Computed values

Task: estimate the DFT-PBEsol result for rock-salt GaTe [Fm3̄m].
Answer: density of states N(E) averaged over approximately EF ± 0.2 eV 0.388 states/eV per atom and mean Fermi velocity ⟨vF⟩ 11.75 10⁵ m/s